First-principles data

| Formula | Space group | Functional | net spin moment [μB per atom] |
|---|---|---|---|
| Cs2AgSbTe4 | Fddd | DFT-r2SCAN | 0.0 |